Simulation summary

With LDA on r2SCAN+rVV10 geometries, we obtain for a shorted PbTiO3-based FeCAP (P4mm phase, (001) orientation) with Pt(001) electrodes (17 cation planes thick, ending in TiO2, fcc Pt strained to fit the film, abrupt single-domain model, with Nb in place of all the outermost cations at its top interface) (remark: not checked against measurements) an energy difference between the polarities (polarized up minus down) of -0.46 J/m².
With r2SCAN+rVV10, we obtain for an MFM capacitor at V = 0 (film: Pca21 Hf0.5Zr0.5O2 (001), both electrodes: TiN (111) with Ti termination) (8 cation planes thick, ordered alloy, rock-salt TiN strained to fit the film, abrupt single-domain model, polarization counted from cubic fluorite, with 1 O added for each outermost cation at its top interface) (remark: not checked against measurements) an energy difference between the polarities (polarized up minus down) of -0.15 J/m² and a voltage on the top electrode that makes both polarities equally stable (to first order) of 0.17 V.